HSE06 on r²SCAN geometries gives InAs (F-43m) with Sn on 3.12% of the In sites (5.6×10²⁰ cm⁻³) (periodic array of neutral dopants, at the undoped r2SCAN+rVV10 lattice, no spin-orbit coupling) (remark: this method missed its lab check) a calculated Δ(EC − EV) of the pristine host with the same density n of jellium-compensated electrons of -0.036 eV.
TASK on r²SCAN geometries gives Sn-doped InGaZnO₄ (R3m, 11.1% of In sites substituted, 1.4×10²¹ cm⁻³) (Ga and Zn ordered into separate layers, periodic impurities in the neutral charge state, lattice vectors from r2SCAN before doping, SOC off) (remark: the same calculation in HSE06 missed its lab check) a calculated Δ(EC − EV) of the pristine host with the same density n of jellium-compensated electrons of -0.034 eV, a shift of the absorption edge to higher energy in the dopant-free host with the same number of extra electrons in jellium of 1.243 eV, a m*e,opt of the undoped host at matched carrier density with jellium compensation of 0.473 m₀ and an intraband plasma frequency of the pure host at equal electron doping with a homogeneous neutralizing background of 1.99 eV.
HSE06 on r²SCAN geometries gives La-doped ZnO (P63mc, 6.25% of Zn sites substituted, 2.6×10²¹ cm⁻³) (neutral dopants in a periodic supercell, undoped r2SCAN lattice parameters, without SOC) (remark: this method missed its lab check) a calculated Δ(EC − EV) of the pristine host with the same density n of jellium-compensated electrons of -0.273 eV, a shift of the absorption edge to higher energy in the dopant-free host with the same number of extra electrons in jellium of 1.819 eV, a m*e,opt of the undoped host at matched carrier density with jellium compensation of 0.531 m₀ and an intraband plasma frequency of the pure host at equal electron doping with a homogeneous neutralizing background of 2.62 eV.
TASK on r²SCAN geometries gives GaN:Ge (P6₃mc) with [Ge] = 6.1×10²⁰ cm⁻³ (1.39% of Ga sites) (neutral dopants in a periodic supercell, undoped r2SCAN lattice parameters, without SOC) (remark: the same calculation in HSE06 missed its lab check) a calculated Δ(EC − EV) of the pristine host with the same density n of jellium-compensated electrons of -0.024 eV, a shift of the absorption edge to higher energy in the dopant-free host with the same number of extra electrons in jellium of 1.050 eV, a m*e,opt of the undoped host at matched carrier density with jellium compensation of 0.362 m₀ and an intraband plasma frequency of the pure host at equal electron doping with a homogeneous neutralizing background of 1.53 eV.
LAK on r²SCAN geometries gives 4.5×10²⁰ cm⁻³ As-doped SiC (polytype 3C, F-43m, Si-site dopant fraction 0.926%) (neutral dopants in a periodic supercell, undoped r2SCAN lattice parameters, without SOC) (remark: the same calculation in HSE06 missed its lab check) a calculated Δ(EC − EV) of the pristine host with the same density n of jellium-compensated electrons of -0.015 eV, a m*e,opt of the undoped host at matched carrier density with jellium compensation of 0.336 m₀ and an intraband plasma frequency of the pure host at equal electron doping with a homogeneous neutralizing background of 1.36 eV.
LAK on r²SCAN geometries gives SiGe (F-43m) with B on 0.926% of the Si sites (2.2×10²⁰ cm⁻³) (ordered alloy, periodic array of neutral dopants, at the undoped r2SCAN lattice, no spin-orbit coupling) (remark: the same calculation in HSE06 missed its lab check) a calculated bandgap shift of the undoped host with the same number of holes and a uniform compensating background of 0.004 eV, a hole optical mass in the jellium-doped pure host at equal carrier density of 0.305 m₀ and an unscreened plasma frequency ħω_p (undoped host, same hole density, compensating jellium) of 0.991 eV.
LAK on r²SCAN geometries predicts that boron-doped 4H-SiC (P6_3mc) containing 1.3×10²¹ cm⁻³ of substitutional B_Si (2.78% of that sublattice) (neutral impurity under periodic boundary conditions, hexagonal-layer site surrounded by 4 C, site-symmetry group 3m, cell held at the undoped r2SCAN lattice, without spin-orbit coupling) (remark: the same calculation in HSE06 missed its lab check; another form is close in energy, and other methods may prefer it) has a calculated bandgap shift of the undoped host with the same number of holes and a uniform compensating background of 0.035 eV, a hole optical mass in the jellium-doped pure host at equal carrier density of 1.06 m₀ and an unscreened plasma frequency ħω_p (undoped host, same hole density, compensating jellium) of 1.32 eV.
DFT-r2SCAN predicts that GaN:Cd (P6₃mc) with [Cd] = 9.2×10²⁰ cm⁻³ (2.08% of Ga sites) (neutral dopants in a periodic supercell, undoped r2SCAN lattice parameters, without SOC) (remark: the same calculation in HSE06 missed its lab check) has a calculated bandgap shift of the undoped host with the same number of holes and a uniform compensating background of 0.022 eV, an increase in the optical gap ΔEg,opt (undoped host, equal hole density in jellium) of 0.250 eV, a hole optical mass in the jellium-doped pure host at equal carrier density of 1.46 m₀ and an unscreened plasma frequency ħω_p (undoped host, same hole density, compensating jellium) of 0.929 eV.
DFT-r2SCAN gives InAs (space group F-43m) doped with 5.6×10²⁰ cm⁻³ Si occupying 3.12% of the As sublattice (periodic doping, neutral charge state, lattice vectors held at pristine r2SCAN+rVV10 values, SOC off) (remark: the same calculation in HSE06 missed its lab check) a calculated bandgap shift of the undoped host with the same number of holes and a uniform compensating background of 0.010 eV, an increase in the optical gap ΔEg,opt (undoped host, equal hole density in jellium) of 0.405 eV, a hole optical mass in the jellium-doped pure host at equal carrier density of 0.476 m₀ and an unscreened plasma frequency ħω_p (undoped host, same hole density, compensating jellium) of 1.27 eV.
TASK on r²SCAN geometries gives Fd-3m Si with [Ga_Si] = 1.5×10²¹ cm⁻³ (3.12% of lattice sites) (neutral dopants in a periodic supercell, undoped r2SCAN lattice parameters, without SOC) (remark: the same calculation in HSE06 missed its lab check) a calculated bandgap shift of the undoped host with the same number of holes and a uniform compensating background of 0.034 eV, a hole optical mass in the jellium-doped pure host at equal carrier density of 0.363 m₀ and an unscreened plasma frequency ħω_p (undoped host, same hole density, compensating jellium) of 2.42 eV.
LAK on r²SCAN geometries gives Si₃Ge (P-4m2) with a substitutional B concentration of 2.5×10²⁰/cm³ (0.694% of Si lattice sites) (ordered alloy, periodic array of neutral dopants, site beside 4 Si, at the undoped r2SCAN lattice, site symmetry -42m, no spin-orbit coupling) (remark: the same calculation in HSE06 missed its lab check; another form is close in energy, and other methods may prefer it) a calculated bandgap shift of the undoped host with the same number of holes and a uniform compensating background of 0.005 eV, a hole optical mass in the jellium-doped pure host at equal carrier density of 0.331 m₀ and an unscreened plasma frequency ħω_p (undoped host, same hole density, compensating jellium) of 1.02 eV.
HSE06 on r²SCAN geometries predicts that SiGe (F-43m) with Bi on 1.56% of the Ge sites (3.7×10²⁰ cm⁻³) (ordered alloy, periodic array of neutral dopants, at the undoped r2SCAN lattice, no spin-orbit coupling) (remark: this method missed its lab check) has a calculated Δ(EC − EV) of the pristine host with the same density n of jellium-compensated electrons of -0.015 eV, a m*e,opt of the undoped host at matched carrier density with jellium compensation of 0.324 m₀ and an intraband plasma frequency of the pure host at equal electron doping with a homogeneous neutralizing background of 1.25 eV.
TASK on r²SCAN geometries predicts that heavily phosphorus-doped 3C-SiC (F-43m, doping concentration 1.5×10²¹ cm⁻³, 3.12% Si-site substitution) (neutral dopants in a periodic supercell, undoped r2SCAN lattice parameters, without SOC) (remark: the same calculation in HSE06 missed its lab check) has a calculated Δ(EC − EV) of the pristine host with the same density n of jellium-compensated electrons of -0.045 eV, a m*e,opt of the undoped host at matched carrier density with jellium compensation of 0.346 m₀ and an intraband plasma frequency of the pure host at equal electron doping with a homogeneous neutralizing background of 2.45 eV.
HSE06 on r²SCAN geometries gives Ge (Fd-3m) with Al on 1.56% of the Ge sites (6.8×10²⁰ cm⁻³) (periodic array of neutral dopants, at the undoped r2SCAN lattice, no spin-orbit coupling, conduction band edge taken at L) (remark: this method missed its lab check; the band edge that is followed isn't the host's outermost in this method) a calculated bandgap shift of the undoped host with the same number of holes and a uniform compensating background of -0.015 eV.
TASK on r²SCAN geometries predicts that 4.5×10²⁰ cm⁻³ Sb-doped SiC (polytype 3C, F-43m, C-site dopant fraction 0.926%) (neutral dopants in a periodic supercell, undoped r2SCAN lattice parameters, without SOC) (remark: the same calculation in HSE06 missed its lab check) has a calculated Δ(EC − EV) of the pristine host with the same density n of jellium-compensated electrons of -0.014 eV, a m*e,opt of the undoped host at matched carrier density with jellium compensation of 0.308 m₀ and an intraband plasma frequency of the pure host at equal electron doping with a homogeneous neutralizing background of 1.42 eV.
TASK on r²SCAN geometries predicts that Si₃Ge (P-4m2) with a substitutional As concentration of 2.5×10²⁰/cm³ (0.694% of Si lattice sites) (ordered alloy, periodic array of neutral dopants, site beside 2 Si and 2 Ge, at the undoped r2SCAN lattice, site symmetry mm2, no spin-orbit coupling) (remark: the same calculation in HSE06 missed its lab check; another form is close in energy, and other methods may prefer it) has a calculated Δ(EC − EV) of the pristine host with the same density n of jellium-compensated electrons of -0.010 eV.
TASK on r²SCAN geometries gives 3C-SiC (F-43m) with P on 6.25% of the Si sites (3.0×10²¹ cm⁻³) (periodic array of neutral dopants, at the undoped r2SCAN lattice, no spin-orbit coupling) (remark: the same calculation in HSE06 missed its lab check) a calculated Δ(EC − EV) of the pristine host with the same density n of jellium-compensated electrons of -0.087 eV, a m*e,opt of the undoped host at matched carrier density with jellium compensation of 0.382 m₀ and an intraband plasma frequency of the pure host at equal electron doping with a homogeneous neutralizing background of 3.30 eV.
TASK on r²SCAN geometries predicts that Br-doped ZnO (P63mc, 2.78% of O sites substituted, 1.2×10²¹ cm⁻³) (neutral dopants in a periodic supercell, undoped r2SCAN lattice parameters, without SOC) (remark: the same calculation in HSE06 missed its lab check) has a calculated Δ(EC − EV) of the pristine host with the same density n of jellium-compensated electrons of -0.068 eV, a shift of the absorption edge to higher energy in the dopant-free host with the same number of extra electrons in jellium of 1.225 eV, a m*e,opt of the undoped host at matched carrier density with jellium compensation of 0.458 m₀ and an intraband plasma frequency of the pure host at equal electron doping with a homogeneous neutralizing background of 1.88 eV.
DFT-r2SCAN gives β-Ga2O3 (C2/m) with Si on 1.67% of the Ga sites (6.3×10²⁰ cm⁻³) (periodic array of neutral dopants, site beside 4 O, at the undoped r2SCAN lattice, no spin-orbit coupling) (remark: the same calculation in HSE06 missed its lab check) a calculated Δ(EC − EV) of the pristine host with the same density n of jellium-compensated electrons of -0.008 eV, a shift of the absorption edge to higher energy in the dopant-free host with the same number of extra electrons in jellium of 0.840 eV, a m*e,opt of the undoped host at matched carrier density with jellium compensation of 0.389 m₀ and an intraband plasma frequency of the pure host at equal electron doping with a homogeneous neutralizing background of 1.50 eV.
TASK on r²SCAN geometries gives 4H-SiC (P63mc) with B on 2.08% of the C sites (1.0×10²¹ cm⁻³) (periodic array of neutral dopants, site beside 4 Si (quasi-cubic), at the undoped r2SCAN lattice, site symmetry 3m, no spin-orbit coupling) (remark: the same calculation in HSE06 missed its lab check; another form is close in energy, and other methods may prefer it) a calculated bandgap shift of the undoped host with the same number of holes and a uniform compensating background of 0.027 eV, a hole optical mass in the jellium-doped pure host at equal carrier density of 1.02 m₀ and an unscreened plasma frequency ħω_p (undoped host, same hole density, compensating jellium) of 1.16 eV.
TASK on r²SCAN geometries gives SiC (polytype 4H, P63mc) with 7.6×10²⁰ cm⁻³ of Ga impurities at 1.56% occupancy of the Si sublattice (neutral impurity under periodic boundary conditions, hexagonal-layer site surrounded by 4 C, site-symmetry group 3m, cell held at the undoped r2SCAN lattice, without spin-orbit coupling) (remark: the same calculation in HSE06 missed its lab check; another form is close in energy, and other methods may prefer it) a calculated bandgap shift of the undoped host with the same number of holes and a uniform compensating background of 0.020 eV, a hole optical mass in the jellium-doped pure host at equal carrier density of 1.05 m₀ and an unscreened plasma frequency ħω_p (undoped host, same hole density, compensating jellium) of 0.998 eV.
HSE06 on r²SCAN geometries gives InP (F-43m) with Sn on 6.25% of the In sites (1.2×10²¹ cm⁻³) (periodic array of neutral dopants, at the undoped r2SCAN+rVV10 lattice, no spin-orbit coupling) (remark: this method missed its lab check) a calculated Δ(EC − EV) of the pristine host with the same density n of jellium-compensated electrons of -0.054 eV.
LAK on r²SCAN geometries gives InAs (space group F-43m) doped with 6.6×10²⁰ cm⁻³ Zn occupying 3.7% of the In sublattice (periodic doping, neutral charge state, lattice vectors held at pristine r2SCAN+rVV10 values, SOC off) (remark: the same calculation in HSE06 missed its lab check) a calculated bandgap shift of the undoped host with the same number of holes and a uniform compensating background of 0.006 eV, an increase in the optical gap ΔEg,opt (undoped host, equal hole density in jellium) of 0.387 eV, a hole optical mass in the jellium-doped pure host at equal carrier density of 0.497 m₀ and an unscreened plasma frequency ħω_p (undoped host, same hole density, compensating jellium) of 1.35 eV.
HSE06 on r²SCAN geometries gives 3C-SiC (F-43m) with Sb on 3.12% of the Si sites (1.5×10²¹ cm⁻³) (periodic array of neutral dopants, at the undoped r2SCAN lattice, no spin-orbit coupling) (remark: this method missed its lab check) a calculated Δ(EC − EV) of the pristine host with the same density n of jellium-compensated electrons of -0.052 eV, a m*e,opt of the undoped host at matched carrier density with jellium compensation of 0.358 m₀ and an intraband plasma frequency of the pure host at equal electron doping with a homogeneous neutralizing background of 2.41 eV.